First-principles data

r2SCAN run on Ba2LaBiO6 (R-3, #148) finished: computed dE_g^dir/d ln V = -7.02 eV, bulk modulus under hydrostatic loading = 114 GPa
r2SCAN run on ZnS2O7 (P-1) finished: computed dE_g^dir/d ln V = -4.14 eV, bulk modulus under hydrostatic loading = 26.4 GPa
r2SCAN run on BaSr2AlO4F (I4/mcm, #140) finished: computed dE_g^dir/d ln V = -2.96 eV, bulk modulus under hydrostatic loading = 99.2 GPa
r2SCAN run on Rh(SO4)F (P-1, #2) finished: computed dE_g^dir/d ln V = -2.23 eV, bulk modulus under hydrostatic loading = 62.0 GPa
r2SCAN+U run on ZnNiTe3O8 (C2) finished: computed dE_g^dir/d ln V = 0.98 eV, log-log slope of magnetic moment versus volume = 0.00, bulk modulus under hydrostatic loading = 55.6 GPa
r2SCAN+U run on BaLaNiRuO6 (I-4, #82) finished: computed dE_g^dir/d ln V = -0.12 eV, log-log slope of magnetic moment versus volume = 0.13, bulk modulus under hydrostatic loading = 161 GPa
r2SCAN run on CaAu2S2 (I41/amd, #141) finished: computed dE_g^dir/d ln V = 4.99 eV, bulk modulus under hydrostatic loading = 42.7 GPa
r2SCAN run on CuScSnS3 (Cmc21, #36) finished: computed dE_g^dir/d ln V = -0.33 eV, bulk modulus under hydrostatic loading = 44.4 GPa